Simulation summary

| Compound | Space group | Method | Result |
|---|---|---|---|
| LaRhZn₂ | Cmcm, orthorhombic | DFT (r2SCAN) | mean Bader charge (La) 1.39 e; mean Bader charge (Rh) -1.10 e; mean Bader charge (Zn) -0.14 e |
| KI₂ | C2/m, monoclinic | r2SCAN+rVV10 | mean Bader charge (K) 0.83 e; mean Bader charge (I) -0.42 e |
| TiSnS4 | C2/m | r2SCAN+rVV10 | mean Bader charge (Ti) 1.90 e; mean Bader charge (Sn) 1.71 e; mean Bader charge (S) -0.90 e |
| Ba2SrGe2 | Immm | DFT (r2SCAN) | mean Bader charge (Ba) 1.10 e; mean Bader charge (Sr) 1.26 e; mean Bader charge (Ge) -1.73 e |
| C14H14O3 | P-1 | r2SCAN+rVV10 | mean Bader charge (C) 0.13 e; mean Bader charge (H) 0.13 e; mean Bader charge (O) -1.21 e |
| Ba₂Sr₂Y₂Cu₆O₁₃ | Fmm2, orthorhombic | r2SCAN+U | mean Bader charge (Ba) 1.55 e; mean Bader charge (Sr) 1.61 e; mean Bader charge (Y) 2.24 e; mean Bader charge (Cu) 1.02 e; mean Bader charge (O) -1.30 e |
| Ba₄PuNb₃O₁₂ | Im-3m, cubic | r2SCAN+U | mean Bader charge (Ba) 1.58 e; mean Bader charge (Pu) 2.07 e; mean Bader charge (Nb) 2.58 e; mean Bader charge (O) -1.34 e |
| MgNiFe4O8 | C2/m | r2SCAN+U | mean Bader charge (Mg) 1.75 e; mean Bader charge (Ni) 1.32 e; mean Bader charge (Fe) 1.87 e; mean Bader charge (O) -1.32 e |
| La₄Rh₆O₁₉ | I23, cubic | DFT (r2SCAN) | mean Bader charge (La) 2.25 e; mean Bader charge (Rh) 1.68 e; mean Bader charge (O) -1.00 e |
| Al2O3 | Cmc21 | DFT (r2SCAN) | mean Bader charge (Al) 2.57 e; mean Bader charge (O) -1.72 e |
| K₃AsS₃ | P2₁3, cubic | r2SCAN+rVV10 | mean Bader charge (K) 0.81 e; mean Bader charge (As) 0.74 e; mean Bader charge (S) -1.06 e |
| VRu₂Ir | Amm2, orthorhombic | DFT (r2SCAN) | mean Bader charge (V) 1.24 e; mean Bader charge (Ru) -0.25 e; mean Bader charge (Ir) -0.74 e |
| TiPd₄Pt₃ | Immm, orthorhombic | DFT (r2SCAN) | mean Bader charge (Ti) 1.68 e; mean Bader charge (Pd) -0.06 e; mean Bader charge (Pt) -0.48 e |
| CuGaF₆ | C2/m, monoclinic | r2SCAN+rVV10 | mean Bader charge (Cu) 1.78 e; mean Bader charge (Ga) 2.21 e; mean Bader charge (F) -0.67 e |
| Mg2CrTiN4 | P2/m | DFT (r2SCAN) | mean Bader charge (Mg) 1.72 e; mean Bader charge (Cr) 1.72 e; mean Bader charge (Ti) 2.06 e; mean Bader charge (N) -1.81 e |
| Ruddlesden-Popper Cs₂CdCl₄ | - | r2SCAN+rVV10 | mean Bader charge (Cs) 0.87 e; mean Bader charge (Cd) 1.22 e; mean Bader charge (Cl) -0.74 e |